First-principles data

crystal & symmetry & method & E above hull [meV/atom] & D_calc [g/cm3] \\
\hline
Mn4OF6 & No. 137 & r2SCAN+U & 4 & 4.39 \\